Computed values

When the band of the bend of CH bonded to two C and Ru (mixed with the C-C stretch of CH bonded to two C and Ru; the 4th highest in wavenumber of 6 such; 2 modes per cell) at the reacting site after the step RuCp2 → Ru(C5H5)* + C5H5* on Ir(111) with 0.25 ML of O in fcc hollows, (2×2) (1.0 nm² supercell) is calculated with rev-vdW-DF2 (remark: such values missed their lab check in r2SCAN+rVV10; the product may have lower forms), the harmonic wavenumber (intensity-weighted mean) is 988 cm-1.

When the band of the Ga-O stretch of OH bonded to Ga (the lower in wavenumber of 2 such; one mode per cell) at the reacting site after the step O-H* + O-AlMe2* → (O)2AlMe* + CH4 (earlier: AlMe3 monomer binds at O-H and loses Me as CH4) on a-InGaZnO4 surface at a coverage of 6.9 OH/nm² (1.2 nm² supercell) is calculated with r²SCAN+rVV10 (remark: such values missed their lab check in r2SCAN+rVV10; one small patch, and a learned potential made the glass; noisy force constants; the product may have lower forms), the harmonic wavenumber is 629 cm-1 and the harmonic wavenumber with D in place of H is 641 cm-1.

We ran PBEsol at r²SCAN's lattice on a fluorine dopant on an oxygen site next to a hydrogen interstitial (F_O–H_i) in α-tin monoxide [P4/nmm, #129] (charge 0, C2 but nearly C2v symmetry, local vibrational mode: the 3rd highest of 3) and found that its harmonic wavenumber is 579 cm-1.

When an aluminum dopant on a zirconium site next to a silicon dopant on a zirconium site (AlZr–SiZr) in monoclinic zirconia (charge -1, C1 symmetry, local vibrational mode: the highest of 3) is calculated with DFT (r2SCAN) (remark: its lab check passed, but had no case like this), the harmonic wavenumber is 895 cm-1, the harmonic wavenumber (72-site cell, one k-point) is 895 cm-1 and the harmonic wavenumber (³⁰Si in place of ²⁸Si at the defect's Si) is 884 cm-1.

We ran DFT (PBEsol) on the band of the antisymmetric deformation of CH3 bonded to C (4 modes per cell) at the reacting site after the step O-H* + GaEt3 → O-GaEt2* + C2H6 on hydroxylated monoclinic HfO2(-111), with 2.3 terminal OH and 2.3 bridging OH per nm² (1.3 nm² cell) (remark: such values missed their lab check in r2SCAN+rVV10; the product may have lower forms) and found that its harmonic wavenumber (intensity-weighted mean) is 1420 cm-1.

When the band of the skeletal bend at N bonded to two C, Ru and Ti (the lower in wavenumber of 2 such; one mode per cell) at the reacting site after the step Ti(NMe2)4 → Ti(NMe2)3* + NMe2* on (2×2)-O/Ru(0001), 0.25 ML in hcp hollow sites (1.0 nm² supercell) is calculated with r²SCAN+rVV10 (remark: such values missed their lab check in r2SCAN+rVV10; the product may have lower forms), the harmonic wavenumber is 462 cm-1.

We ran DFT (r2SCAN) on a carbon dopant on an aluminum site next to a magnesium dopant on an aluminum site (CAl–MgAl) in α-alumina (charge +3, C1 symmetry, local vibrational mode: the 3rd highest of 3, mostly of atoms other than the defect's C) (remark: its lab check passed, but had no case like this; the ground state's spin is unsure) and found that its harmonic wavenumber is 1056 cm-1.

We ran DFT (PBEsol) on the band of the bend of OH bonded to Si (2 modes per cell) at the reacting site after the step Hf-O-H* + GaMe3 → Hf-O-GaMe2* + CH4 (earlier: HfCl4 binds at O-H and loses Cl as HCl, then H2O replaces the grafted group's Cl with OH, releasing HCl (three times)) on Q³ α-cristobalite SiO2(101) surface (4.9 SiOH nm⁻²) (1.6 nm² supercell) (remark: such values missed their lab check in r2SCAN+rVV10; the product may have lower forms) and found that its harmonic wavenumber (intensity-weighted mean) is 1053 cm-1.